Crystal; Symmetry; Case; Functional; Remark; Result
TlCl2Br; Cm; -; rev-vdW-DF2; -; volume 30.3 Å³/atom
Nb3Ru; Fm-3m; at 10 GPa; OFR2; -; "density of states within about 0.2 eV of the Fermi level 0.532 states/eV per atom; mean Fermi velocity 5.664 10⁵ m/s"
BaPbSe3; C2/m; -; HSE; -; calculated band gap 1.06 eV
MgZr3Pt2AgAl2; Amm2; -; TM; doubtful: it includes the strain energy of another functional's geometry; formation energy -0.63 eV/atom
Zr2PtNiGe2; P-4m2; -; PET-OMat-S (machine-learned potential); -; volume 18.5 Å³/atom
Sn2PbC; I-42d; -; SG4; -; volume 24.3 Å³/atom
marcasite-type RuN2; -; +4.5% uniaxial strain along [001]; SCAN; doubtful: the average over energy may be far from the value at the Fermi level itself, and can even change the other way; density of states within about 0.2 eV of the Fermi level 0.395 states/eV per atom
Mn7Al2; P-3m1; -; DFT-LDA; -; net magnetic moment 0.21 μB/atom